Compound, Symmetry, Case, Functional, Remark, Result, measured
Ag1 As1 Ga2, C2, -, r2SCAN+rVV10, -, formation energy -0.19 eV per atom, -
B1 Co1 O5 Ru1, P4/nmm, -, r2SCAN+U, -, net magnetization 0.00 μB per atom, -
copper stannate, P21/c, -, r2SCAN+rVV10, -, maximum local magnetic moment 0.61 Bohr magnetons; magnetization 0.00 T; ferromagnetic stabilization energy relative to the lowest competing magnetic order -55 meV per magnetic atom, -
Al2 Ir1 O5, Cmcm, -, r2SCAN, -, net magnetization 0.00 μB per atom, -
GaCrMoTe4, P3m1, -, r2SCAN+rVV10, -, V/N 25.9 A^3/atom, -
Ge1 Pt2 Ti1, Pnma, -, r2SCAN, -, formation energy -0.69 eV per atom, -
C11b niobium disilicide(110) surface, I4/mmm, -, r2SCAN, -, vacuum work function 3.89 eV, NbSi2 (P6222): work function 4.18 eV (298 K)
Zr4C3, R-3m, -, r2SCAN, -, calculated density 6.34 g/cm³; E_coh 7.40 eV per atom; density of states at the Fermi level 0.423 per eV per atom, -
PbSnS3, Pnma, -, r2SCAN+rVV10, -, bulk modulus B 37 GPa, -
K2 Pt1, P63/mmc, -, r2SCAN+rVV10, -, V/N 28.7 A^3/atom, -
O1 Zr3, Imma, -, r2SCAN, -, formation energy -1.51 eV per atom, -
AlHfBO5, P-1, -, r2SCAN, -, V/N 9.7 A^3/atom, -
rubidium vanadium(III) diphosphate, P21/c, -, r2SCAN+U, -, calculated density 3.42 g/cm³; energy relative to the most stable decomposition products -50 meV per atom, -
Cl1 F3 Tc1, P-1, -, r2SCAN+rVV10, -, net magnetization 0.00 μB per atom, -
Al1 Cr1 Fe1 Sc1 Te6, P21/m, -, r2SCAN+rVV10, -, formation energy -0.59 eV per atom, -
La1 Ni1 O2, C2/m, -, r2SCAN+U, -, calculated density 5.26 g/cm³; energy relative to the most stable decomposition products 266 meV per atom, -
Al1 Dy2 Fr1 O5, P212121, -, r2SCAN, -, V/N 14.8 A^3/atom, -
Al1 Co1 Fe1 In2 O7, P63mc, -, r2SCAN+U, -, maximum local magnetic moment 3.81 Bohr magnetons; magnetization 0.00 T; ferromagnetic stabilization energy relative to the lowest competing magnetic order -119 meV per magnetic atom, -
B3 F1 H4 Mg4 O6, P2, -, r2SCAN+rVV10, -, shear modulus 16 GPa; modulus of elasticity 45 GPa, -
C2SO4F4, P21/c, (100) surface, r2SCAN+rVV10, -, ionization energy 8.82 eV, -
Mn1 Te2 Ti1, P-3m1, -, r2SCAN, -, formation energy -0.66 eV per atom, -
Al1 Cr1 Pt1 Se4, P3m1, -, r2SCAN+rVV10, -, V/N 21.1 A^3/atom, -
fluorite-type lead dioxide, -, -, r2SCAN+rVV10, -, shear modulus 34 GPa; modulus of elasticity 97 GPa, -
Ga1 Mn3 Ru1 Sb5, P3m1, -, r2SCAN+rVV10, -, calculated density 7.14 g/cm³; energy relative to the most stable decomposition products 125 meV per atom; E_coh 3.55 eV per atom; density of states at the Fermi level 0.38 per eV per atom, -
beryllium bromide, Pmc21, -, rev-vdW-DF2, -, net magnetization 0.00 μB per atom, -
ZnTe, R-3, start: HSE06, derived from G₀W₀@HSE06, -, ΔE_g (G₀W₀ − HSE06) 0.62 eV, -
epidote (Ca2FeAl2Si3O12(OH)), -, -, r2SCAN+U, -, maximum local magnetic moment 3.94 Bohr magnetons; magnetization 0.00 T; ferromagnetic stabilization energy relative to the lowest competing magnetic order -9 meV per magnetic atom, -
Nb2 O5 Zr1, R-3, -, "PET-OMat, harmonic, on a structure that the potential relaxed and DFT didn't", -, "lowest Γ-point optical phonon frequency from a machine-learned potential (negative if imaginary) 58 cm^-1; highest Γ-point phonon frequency without LO-TO splitting (machine-learning potential) 788 cm^-1; phonon ω_min over cell-doubling q (ML potential, < 0 if imaginary) 32 cm^-1; frequency of the most unstable phonon mode with a machine-learned interatomic potential (negative, or 0 if all modes are stable) 0 cm^-1; highest phonon wavenumber calculated with a machine-learning force field 788 cm^-1; MLIP-predicted mean phonon wavenumber 345 cm^-1", -
Ba3Mn2Sc2Si2O5, I4/mmm, -, r2SCAN, the magnetic order is undecided, maximum local magnetic moment 3.37 Bohr magnetons; magnetization 0.30 T; modulus of the electron spin polarization P(E_F) 26 %; ferromagnetic stabilization energy relative to the lowest competing magnetic order 0.0 meV per magnetic atom, -
CrTaN2, R3m, -, r2SCAN, -, bulk modulus B 313 GPa, -
Co2Sb2Se5, Pmc21, -, r2SCAN+rVV10, -, V/N 21.0 A^3/atom, -
LiAsN2, I-42d, -, r2SCAN, -, net magnetization 0.00 μB per atom, -